Calculated properties

- NaAgN₂O₆ (R3̄, rhombohedral): hybrid DFT (HSE06) NaNO₃–AgNO₃ mixing energy (R3̄c endmembers as reference) -1.261 meV atom⁻¹